Calculated properties

According to DFT-r2SCAN, a substitutional Zr impurity at the Sc site (Zr_Sc) in tetragonal Sc₂Rh₅B₂Ge (P4/mbm) (on 1 of 8 sublattice sites) has a density of states within about 0.4 eV of the Fermi level of 0.255 states/eV per atom.